Calculated properties

## MoV2N (C2/m, #12)
r2SCAN meta-GGA results
resistivity at 300 K: 25.8 μΩ cm

## ordered Hf0.5Zr0.5B2 (Immm, #71), fixed HfTaB4 cell
r2SCAN meta-GGA results
resistivity at 300 K: 4.0 μΩ cm